First-principles data

Calculations on trigonal In2BNAs2 (space group P3m1) with DFT (PBE) yield an E_form of 0.1 eV per atom.

Calculations on monoclinic Pb3C2Ge (space group Pm) with PET-OMat-S (machine-learned potential) yield an E_form of 1.1 eV per atom.

With DFT (PBE), we obtain for Cr2CN (space group R-3m) (spins ferromagnetic) an E_form of -0.1 eV per atom.

With DFT-LDA, we obtain for wurtzite AlAs (space group P6_3mc) an E_form of -0.5 eV per atom. As measured, AlAs (F-43m) has a formation enthalpy of -27 kcal/mol, or -0.585 eV/atom.

With SevenNet-l3i5 (machine-learned potential), we obtain for cubic Mn6AlIn (space group Pm-3) an E_form of 0.1 eV per atom.

Calculations on triclinic Si3GeN4SeO (space group P1) (ordered P1 structure with 38% unlike-atom pairs) with DFT (PBEsol) yield an E_form of -1.1 eV per atom.

With WC, we obtain for monoclinic Ta2Ru2RhCo3 (space group C2/m) (remark: doubtful: it includes the strain energy of another functional's geometry) an E_form of -0.2 eV per atom.

With PET-OMat-S (machine-learned potential), we obtain for orthorhombic Fe5CoB6 (space group Amm2) an E_form of -0.4 eV per atom.

Calculations on orthorhombic HfZrNb2N4 (space group Pmm2) with PW91 (remark: doubtful: it includes the strain energy of another functional's geometry) yield an E_form of -1.4 eV per atom.

Calculations on hexagonal Y5GaN6 (space group P-6m2) with r2SCAN meta-GGA yield an E_form of -1.5 eV per atom.

Calculations on Sr2HfPbO6 (space group P4/mmm) with TPSS (remark: doubtful: it includes the strain energy of another functional's geometry) yield an E_form of -2.5 eV per atom.

Calculations on trigonal Ga2NCl (space group P3m1) with r2SCAN meta-GGA (remark: doubtful: it includes the strain energy of another functional's geometry) yield an E_form of -0.4 eV per atom.

With DFT (PBE), we obtain for cubic HfNF (space group F-43m) (remark: doubtful: it includes the strain energy of another functional's geometry) an E_form of -2.3 eV per atom.

Calculations on MoReS2Se2 (space group P3m1) with PET-OMAD-S (machine-learned potential) (remark: doubtful: it includes the strain energy of another functional's geometry) yield an E_form of -0.5 eV per atom.

Calculations on cubic TmNiAs (space group F-43m) with DFT (PBEsol) yield an E_form of -0.8 eV per atom.

With DFT-LDA, we obtain for CuSbCl4 (space group C2/m) an E_form of -0.8 eV per atom.

With SCAN, we obtain for monoclinic Sn2TiGeS4Se4 (space group C2) an E_form of -0.5 eV per atom.

With r2SCAN+rVV10, we obtain for orthorhombic VTiGe2 (space group Cmmm) (remark: doubtful: it includes the strain energy of another functional's geometry) an E_form of -0.3 eV per atom.

With SevenNet-l3i5 (machine-learned potential), we obtain for rhombohedral TiInO3 (space group R3c) an E_form of -2.2 eV per atom.

Calculations on rhombohedral ZrHfS4 (space group R-3m) with DFT (PBEsol) yield an E_form of -1.4 eV per atom.

With BLYP, we obtain for rhombohedral B4NP3 (space group R3m) (remark: doubtful: it includes the strain energy of another functional's geometry) an E_form of -0.3 eV per atom.

Calculations on VMoSe3Te (space group P3m1) with rev-vdW-DF2 yield an E_form of -0.6 eV per atom.

Calculations on monoclinic AlGa3As4 (space group Cm) with DFT (PBE) (remark: doubtful: it includes the strain energy of another functional's geometry) yield an E_form of -0.3 eV per atom.

With PBE+D3(BJ), we obtain for monoclinic W2S3Se (space group Pm) an E_form of -0.9 eV per atom.